Calculated properties

When the ZrPt$_{3}$/AlP(001) metal-semiconductor junction is calculated with DFT (r2SCAN), the interface energy is 0.64 J/m².

We ran DFT (r2SCAN) on the NbGe$_{2}$/AlGaAs$_{2}$(001) metal-semiconductor junction and found that its interface energy is 1.16 J/m².

When the Ag(111)–single-layer arsenene interface is calculated with r2SCAN+rVV10 with HSE06 band edges (remark: this method failed a lab check: a barrier's change between two contacts, against spectra), the electron barrier is 0.496 eV and the hole barrier is 1.609 eV.

When ErPt2 on O-terminated diamond(001) is calculated with DFT (r2SCAN), the interface energy is -3.42 J/m².

We ran r2SCAN+rVV10 on hexagonal SrAgP(0001) on paraelectric BaAl$_{2}$O$_{4}$(0001) and found that its work of separation is 1.57 J/m², its shortest distance across is 2.33 Å and its interface dipole is -1.60 eV.

When the Ti$_{5}$Ge$_{3}$/α-Ga$_{2}$O$_{3}$(11$\bar{2}$0) metal-semiconductor junction is calculated with DFT (r2SCAN), the interface energy is -3.12 J/m².

When ZrGe2 on InP(001) is calculated with DFT (r2SCAN), the interface energy is -0.20 J/m².

When I4/mcm TlSe(100) on Fd-3m Ge(111) is calculated with r2SCAN+rVV10 with HSE06 band edges, the valence offset (film less substrate) is -0.44 eV and the conduction offset (film less substrate) is -0.59 eV.

When R-3 CaSnO3(01-12) on Fm-3m CaF2(110) is calculated with r2SCAN+rVV10, the work of separation is 1.09 J/m², the shortest distance across is 2.06 Å and the interface dipole is 0.71 eV.

We ran DFT (r2SCAN) on the Y/BAs(001) metal-semiconductor junction and found that its interface energy is -2.09 J/m².

When hexagonal Hf(10$\bar{1}$1) on monoclinic Ga$_{4}$GeO$_{8}$(001) is calculated with r2SCAN+rVV10, the shortest distance across is 2.05 Å and the interface dipole is -1.25 eV.

When P3121 GeO2(10-10) on Pca21 ZrO2(210) is calculated with r2SCAN+rVV10, the work of separation is 2.70 J/m², the shortest distance across is 1.76 Å and the interface dipole is 2.70 eV.

We ran r2SCAN+rVV10 with HSE06 band edges on monolayer HfS2 on Pb(110) (remark: this method failed a lab check: a barrier's change between two contacts, against spectra) and found that its electron barrier is 0.245 eV and its hole barrier is 1.808 eV.

We ran r2SCAN+rVV10 on tetragonal HgCdTe$_{2}$(100) [zincblende (110)] on chalcopyrite ZnSnSb$_{2}$(110), coincidence cell 2 and found that its work of separation is 0.96 J/m², its shortest distance across is 2.65 Å and its interface dipole is -0.09 eV.

When an orthorhombic NiSi(111) contact on trigonal HfS$_{2}$(0001) is calculated with r2SCAN+rVV10 with HSE06 band edges (remark: this method failed a lab check: a barrier's change between two metals on one substrate), the electron barrier is 0.27 eV and the hole barrier is 1.58 eV.

When the Os(0001)/M′-fergusonite-type YTaO$_{4}$(010) interface is calculated with r2SCAN+rVV10 with HSE06 band edges, the electron barrier is 1.44 eV.

We ran r2SCAN+rVV10 with HSE06 band edges on a rhombohedral Sb(0001) contact on trigonal La$_{2}$O$_{3}$(0001) (remark: this method failed a lab check: a barrier's change between two metals on one substrate) and found that its electron barrier is 3.23 eV and its hole barrier is 2.04 eV.

We ran r2SCAN+rVV10 with HSE06 band edges on rhombohedral LaAlO$_{3}$(10$\bar{1}$4) on monoclinic Cu$_{2}$SiSe$_{3}$(010) and found that its valence offset (film less substrate) is -3.83 eV and its conduction offset (film less substrate) is 0.00 eV.

We ran r2SCAN+rVV10 on Cu(001) on LiYF4(101) (scheelite structure) (remark: this method failed a lab check: a work of adhesion's change between two substrates) and found that its work of separation is 0.48 J/m², its work of adhesion (at most twice the metal's surface energy) is 0.48 J/m² and its contact angle is 140 degrees.

When P4/mmm TiAlN2(001) [rock salt (100)] on Pnma GdAlO3(100) is calculated with r2SCAN+rVV10 (remark: this method failed a lab check: work of separation), the work of separation is 1.74 J/m².

We ran r2SCAN with hybrid band edges on the Al$_{2}$Hf$_{2}$O$_{7}$/AlGaAs$_{2}$ interface (remark: a learned potential made the glass; this method failed its lab check) and found that its electron barrier is 1.579 eV and its hole barrier is 3.327 eV.

We ran r2SCAN+rVV10 on fcc Ni(111) on rock-salt NaI(110) and found that its shortest distance across is 2.69 Å and its interface dipole is 1.67 eV.

We ran r2SCAN+rVV10 on trigonal Cs$_{2}$PtC$_{2}$(11$\bar{2}$0) on orthorhombic Ca$_{2}$Sn(100) and found that its work of separation is 0.77 J/m², its shortest distance across is 2.58 Å and its interface dipole is -1.20 eV.

When the Au$_{3}$Zn/c-BN(001) metal-semiconductor junction is calculated with r2SCAN with HSE06 band edges (remark: this method failed its lab check), the electron barrier is 3.14 eV and the hole barrier is 2.64 eV.